Computed values

Crystal; Space group; Case; Functional; Remark; Result
HfSnS4; P2/m, no. 10; -; LDA; -; D(E) averaged from about 0.4 eV below to about 0.4 eV above EF 0.188 states/eV per atom
NTe2O; P-1, no. 2; -; PBEsol; -; D(E) averaged from about 0.4 eV below to about 0.4 eV above EF 0.232 states/eV per atom
TaNiCo2Cu2; Imm2; -; HSE06; doubtful: the cell isn't fully relaxed; "D(E) averaged from about 0.4 eV below to about 0.4 eV above EF 0.313 states/eV per atom; spin polarization around the Fermi energy 17.28 %; maximum local spin moment 1.859 μB; ΔH_mix relative to TaNiCu4 (F-43m) and TaNiCo4 (F-43m) 35.86 meV per atom"
Ca4PdPtAu2P4; Imm2; -; r2SCAN-L; doubtful; D(E) averaged from about 0.4 eV below to about 0.4 eV above EF 0.298 states/eV per atom
TiRu3O8; Immm, no. 71; -; PBEsol; -; D(E) averaged from about 0.4 eV below to about 0.4 eV above EF 0.571 states/eV per atom
Cu2AgSbTe4; C2/m, no. 12; -; HSE06; -; "D(E) averaged from about 0.4 eV below to about 0.4 eV above EF 0.331 states/eV per atom; maximum phonon frequency at Γ (simulation cell) 210.6 cm^-1"
WMoCuAl9; P312, no. 149; -; WC; -; D(E) averaged from about 0.4 eV below to about 0.4 eV above EF 0.471 states/eV per atom
Au2Ag8InSb; C2/m, no. 12; at p = 5 GPa; r2SCAN+D3(BJ); doubtful; D(E) averaged from about 0.4 eV below to about 0.4 eV above EF 0.226 states/eV per atom
Ti3MoWAl; I4/mmm, no. 139; -; r2SCAN+SOC; -; "D(E) averaged from about 0.4 eV below to about 0.4 eV above EF 0.955 states/eV per atom; ΔH_mix relative to Ti3Mo2Al (P4/mmm) and Ti3W2Al (P4/mmm) 2.965 meV per atom"
LuScIn4S8; C2/m, no. 12; -3% biaxial strain parallel to (010); r2SCAN+SOC; -; "D(E) averaged from about 0.4 eV below to about 0.4 eV above EF 0.378 states/eV per atom; strain energy Es 9.058 meV per atom; mean in-plane normal stress in the tension-positive convention -1.821 GPa"
YZrSb; I4/mmm, no. 139; -; GAM; -; D(E) averaged from about 0.4 eV below to about 0.4 eV above EF 0.937 states/eV per atom
Mg2Ag2PdSn; Cm; -; r2SCAN; -; "D(E) averaged from about 0.4 eV below to about 0.4 eV above EF 0.234 states/eV per atom; maximum phonon frequency at Γ (simulation cell) 251.6 cm^-1"
Ti6MoWGe4; C2/m, no. 12; -; PBEsol; -; "D(E) averaged from about 0.4 eV below to about 0.4 eV above EF 0.684 states/eV per atom; shear modulus (VRH average) 72.17 GPa; VRH Young's modulus 188.7 GPa; Poisson's ratio νH in the Hill approximation 0.307; longitudinal wave speed cL in a polycrystal 5.755 km s⁻¹; isotropic aggregate VS 3.034 km s⁻¹"
Ca2Zn4AlGa3; C222; -; optB86b-vdW; -; D(E) averaged from about 0.4 eV below to about 0.4 eV above EF 0.346 states/eV per atom
Zr2C; C2/m; -; PBEsol; -; "D(E) averaged from about 0.4 eV below to about 0.4 eV above EF 0.565 states/eV per atom; maximum phonon frequency at Γ (simulation cell) 585.4 cm^-1"
BaSrMg4Ag6; P6/mmm, no. 191; -; HSE06; -; D(E) averaged from about 0.4 eV below to about 0.4 eV above EF 0.401 states/eV per atom
Ir2In2B; C2/m, no. 12; -; SCAN; -; D(E) averaged from about 0.4 eV below to about 0.4 eV above EF 0.302 states/eV per atom
Hf5Zr3S4; Cm, no. 8; -; r2SCAN; -; "D(E) averaged from about 0.4 eV below to about 0.4 eV above EF 0.321 states/eV per atom; maximum phonon frequency at Γ (simulation cell) 362.9 cm^-1; ΔH_mix relative to Zr2S (P-3m1) and Hf2S (P-3m1) 2.497 meV per atom"
ScTiAl6; Fm-3m; -; r2SCAN; -; "D(E) averaged from about 0.4 eV below to about 0.4 eV above EF 0.393 states/eV per atom; shear modulus (VRH average) 78.29 GPa; VRH Young's modulus 188.0 GPa; maximum phonon frequency at Γ (simulation cell) 376.1 cm^-1; ΔH_mix relative to TiAl3 (Pm-3m) and ScAl3 (Pm-3m) 8.373 meV per atom; Poisson's ratio νH in the Hill approximation 0.201"
W2ZnO4; Fd-3m, no. 227; -1.5% biaxial strain parallel to (111); HSE06; -; "D(E) averaged from about 0.4 eV below to about 0.4 eV above EF 0.298 states/eV per atom; strain energy Es 1.949 meV per atom; mean in-plane normal stress in the tension-positive convention -1.845 GPa"
Sr3Ag2Sn2P4; P-3m1, no. 164; in the unit cell of Sr3Ag2Zn2P4; PBEsol; -; D(E) averaged from about 0.4 eV below to about 0.4 eV above EF 0.200 states/eV per atom
MgSc3Co2; P4/mmm; -; r2SCAN+rVV10; -; "D(E) averaged from about 0.4 eV below to about 0.4 eV above EF 0.429 states/eV per atom; spin polarization around the Fermi energy 47.43 %; maximum local spin moment 1.274 μB"
TiMo2Ga9; Fmmm, no. 69; in the unit cell of TiMo2Al9; r2SCAN+rVV10; -; D(E) averaged from about 0.4 eV below to about 0.4 eV above EF 0.371 states/eV per atom
NbTe3Se8; C2/m, no. 12; -; HSE06+D3(BJ); -; D(E) averaged from about 0.4 eV below to about 0.4 eV above EF 0.302 states/eV per atom